crystal; symmetry; case; theory; strong-absorption onset (α = 10 μm⁻¹) [eV]; spectral reflectance at 589 nm [%]; n(589 nm); optical extinction coefficient at a wavelength of 589 nm; n(193 nm); optical extinction coefficient at a wavelength of 193 nm; lab value
Ga₅H₉; I4mm, tetragonal; at a pressure of 2 GPa; TASK; 3.397; 13.97; 2.194; 0.000; 1.954; 1.091; -
Li₆PO₅I; F4̄3m, cubic; -; rSCAN; 6.733; 7.810; 1.776; 0.000; 2.337; 0.072; -
alpha-SeO₂; -; -3.6% uniaxial strain parallel to [100]; M11-L; 4.620; 12.44; 2.090; 0.000; 1.986; 1.242; unstrained SeO2 (P42/mbc): refractive index = 1.76 (at 589 nm)
SrHfSb₂O₈; P3̄m1, trigonal; -; HSE12; 5.505; 8.602; 1.830; 0.000; 2.297; 0.578; -
Mg4ZnHgAs4; P3m1; -3% uniaxial strain along [0001]; LDA; 1.356; 44.48; 4.566; 1.383; 0.908; 2.467; -
SbGaO₂Se; P4mm, tetragonal; (001) biaxial strain, ε = +0.75%; GGA-PBEsol; 2.224; 34.44; 3.801; 0.377; 1.558; 2.014; -
Cd₅Mg₃S₇Te; Cm, monoclinic; -; r²SCAN; 3.525; 18.02; 2.473; 0.063; 2.316; 1.367; -
CsRbLa₂O₄; P6̄m2, hexagonal; -3% uniaxial strain parallel to [11̄00]; LAK; 4.625; 10.81; 1.980; 0.000; 2.308; 0.827; -